{"formula": "HfZrO4", "sg": "Pc", "case": "interstitial O, spin state with total moment 0 μB for defect charge 0 and 1 μB for defect charge -1", "xc": "DFT (r2SCAN)", "remark": "a lower electronic state was found; one charge is never the lowest (negative U); the host also self-traps holes; such barriers missed their lab check, and real ones can be far lower", "classical capture barrier from the configuration-coordinate curves (hole capture at charge -1) [eV]": 0.02}